First-principles data

Ti8Pd2CoCu (C2/m, No. 12) by r2SCAN → density of states within about 0.4 eV of the Fermi level 0.762 states/eV per atom, energy of mixing from Ti4PdCu and Ti4PdCo in the Cmmm structure 6.703 meV/atom
CaYSeS (R3m), (11-20) surface, 5.9 Å film by MACE-MPA-0 (machine-learned potential) → surface energy 0.80 J/m2